With rev-vdW-DF2, we obtain for TaSb7F40 [P-1] a total magnetic moment per atom of 0.00 μB/atom.
Calculations on Ti₃Mn [No. 225] with DFT-r2SCAN yield a total magnetic moment per atom of 0.32 μB/atom.
Calculations on RhNb8Mo3O32 [P1] with DFT-r2SCAN (remark: the magnetic order is undecided) yield a total magnetic moment per atom of 0.07 μB/atom.
Calculations on Pd₁₃Ge₂ [No. 2] with DFT-r2SCAN yield a total magnetic moment per atom of 0.00 μB/atom.
With DFT-r2SCAN, we obtain for WBe8Sn3Si4As16 [I-4] (remark: the magnetic order is undecided) a total magnetic moment per atom of 0.06 μB/atom.
With DFT-r2SCAN, we obtain for Ca₂SbH [No. 129] a total magnetic moment per atom of 0.00 μB/atom.
With r²SCAN+rVV10, we obtain for Ag2CdSnSeS3 [Cm] a total magnetic moment per atom of 0.00 μB/atom.
Calculations on Bi₃SiO₇ [No. 173] with DFT-r2SCAN (remark: the magnetic order is undecided) yield a total magnetic moment per atom of 0.09 μB/atom.
Calculations on Cu₂HgSiSe₃S [No. 8] with r²SCAN+rVV10 yield a total magnetic moment per atom of 0.00 μB/atom.
Calculations on johannsenite (CaMnSi₂O₆) with DFT-HSE06 yield a total magnetic moment per atom of 0.00 μB/atom.
With DFT-r2SCAN, we obtain for AgCdAsO₄ [No. 62] a total magnetic moment per atom of 0.00 μB/atom.
Calculations on Ra₃Nb₄O₁₃ [No. 15] with DFT-r2SCAN yield a total magnetic moment per atom of 0.00 μB/atom.
Calculations on LiFe6Ga6 [Immm] with DFT-r2SCAN yield a total magnetic moment per atom of 0.00 μB/atom.
Calculations on Sc₃Si₂ [No. 127] with DFT-r2SCAN (remark: the magnetic order is undecided) yield a total magnetic moment per atom of 0.12 μB/atom.
With DFT-r2SCAN, we obtain for Ag₃SbS₄ [No. 121] a total magnetic moment per atom of 0.00 μB/atom.
With DFT-r2SCAN, we obtain for famatinite-type Cu₃SbSe₄ a total magnetic moment per atom of 0.00 μB/atom.
Calculations on RhSb3 [Im-3] with OFR2 yield a total magnetic moment per atom of 0.00 μB/atom.
Calculations on MoHg8As7P8 [P1] with DFT-r2SCAN yield a total magnetic moment per atom of 0.00 μB/atom.
With r²SCAN+rVV10, we obtain for Hg2Tl7 [P-3m1] a total magnetic moment per atom of 0.00 μB/atom.
With DFT-r2SCAN, we obtain for L21 Cu₂TiAl a total magnetic moment per atom of 0.00 μB/atom.
With r²SCAN+rVV10, we obtain for Y4Cd3In [R-3m] a total magnetic moment per atom of 0.00 μB/atom.
Calculations on MgAgSb (magnesium silver antimonide) [No. 120] with r²SCAN+rVV10 yield a total magnetic moment per atom of 0.00 μB/atom.
With r²SCAN+rVV10, we obtain for Ag₂SiS₃ [No. 14] a total magnetic moment per atom of 0.00 μB/atom.
Calculations on VFe₁₄Ga [No. 65] with DFT-r2SCAN yield a total magnetic moment per atom of 2.12 μB/atom.